According to r²SCAN, ScLa5O9 in Cm (remark: doubtful: the cell and its end members may not have kept one structure) has a formation energy referenced to the C2/m phases of Sc2O3 and La2O3 of 37.87 meV per atom.